DFT results

LaScNiCu in Amm2 / DFT-LDA / cell volume per atom: 19.0 Å³/atom
AgAuZnSiTe$_{4}$ in I-4 / DFT (PBEsol) / cell volume per atom: 28.9 Å³/atom
ZrV$_{4}$W in F-43m / DFT (PBEsol) / cell volume per atom: 14.8 Å³/atom
Ca$_{2}$Ru$_{2}$GaSi in P4mm / HSE06 hybrid DFT / cell volume per atom: 20.7 Å³/atom